DFT results

Compound  Symmetry  System  Functional  Remark  Nearest-neighbour distance of Fe in the bulk, charge state -1 [Å]  net charge on the iron atom from Löwdin population analysis, for the bulk defect with total charge -1 [e]  Hirshfeld magnetic moment of Fe in the bulk in charge state -1 [Bohr magnetons]
hexagonal SiC  P6_3mc  iron replacing silicon at the carbon-core 30° Shockley partial basal dislocation, 4H polytype, Burgers vector 1/3⟨1-100⟩, line along ⟨11-20⟩, glide plane (0001), core structure: glide set, with its core atoms paired along the line, one defect per 12.3 Å of line  r²SCAN  an electronic state is unsure  2.00  1.37  3.66